AlAs (space group F-43m), Mg on Al's site at the As core of the 90° Shockley partial, Burgers vector 1/6⟨112⟩, line along ⟨110⟩, glide plane (111), core structure: glide set, with the double-period reconstruction, one defect per 16.1 Å of line by r²SCAN → d<sub>NN</sub>(Mg), bulk, q = -1 2.55 Å, Löwdin partial charge of Mg in the bulk for the -1 charge state 1.44 e